Computed values

ordered Ti0.25Hf0.25Zr0.5 (Cmmm, #65) / PET-MAD-S 1.6 (machine-learned potential) / Hill shear modulus: 22.08 GPa / Young's modulus (Voigt–Reuss–Hill average): 60.45 GPa / ν_H: 0.369 / v_L (polycrystal): 3.704 km/s / polycrystalline transverse sound velocity: 1.687 km/s / elastic Debye temperature θ_D: 202.4 K
In5GaP5Sb (Pmm2, #25) / GFN1-xTB (tight binding) / atomic volume: 26.7 Å^3/atom